Simulation summary

| compound | space group | functional | result |
|---|---|---|---|
| BaLaPd₂ | Amm2 | r2SCAN | volume 28.4 Å³/atom |
| Be7H4Te5 | P3 | r2SCAN+rVV10 | net moment 0.00 μB/atom |
| Pd(SeO₃)₂ | P3̄ | r2SCAN+rVV10 | net moment 0.00 μB/atom |
| CaY3MgInSe8 | Pmc21 | r2SCAN+rVV10 | calculated band gap 2.22 eV |